compound; space group; functional; result
(001)-oriented As2Se3 surface; C2/m; r2SCAN+D4; surface energy 0.14 J/m2
Fe4BaAs4; Pmm2; r2SCAN; bulk modulus 60 GPa